DFT results

compound, space group, case, functional, remark, volume [Å³ per atom]
Cd4ZnSe5, I-4, -, MACE-MPA-0 (machine-learned potential), -, 29
La2Sc3LuO9, P3m1, -, BEEF-vdW, -, 14
TiMoCo5Pt, Pmm2, -, PBEsol, -, 12
Sn3TeS3Se2, P3m1, -, rev-vdW-DF2, -, 26
Pd8AgAu, P2/m, -, EAM (force field), -, 15
MgW5Se8, F-43m, -, LDA, -, 21
Ta6IrRh, Pm-3, -, r2SCAN, -, 17
COS, R3m, "biaxial ε∥ = +2%, (10-10) plane", r²SCAN+D3(BJ), -, 21
AlAsS2, P2/c, -, PBEsol, -, 19
K2VI5Br, I4mm, -, SevenNet-0 (machine-learned potential), doubtful: it relaxed to a cell whose proportions differ from the given one's by over 8%, 40
MgSnCSe, Pmm2, -, MACE-MPA-0 (machine-learned potential), -, 21
Ba2PbMoO6, C2/m, -, SevenNet-0 (machine-learned potential), -, 17
B2SbAs, Cm, [100] axis strained uniaxially by +1%, PET-OMAD-S (machine-learned potential), -, 16
Ga4AlAs2Sb3, Imm2, "biaxial ε∥ = +2%, (100) plane", HSE06, -, 27
HfTiNbPb, P4mm, -, r²SCAN+SOC, -, 20
Sr3AsClBr2, P4/mmm, -1% biaxial strain in the (001) plane, LAK, -, 34